DFT results

Cu4MgP2 [C2/m] was studied in r2SCAN, where its density of states within about 0.4 eV of the Fermi level equals 0.132 states/eV per atom.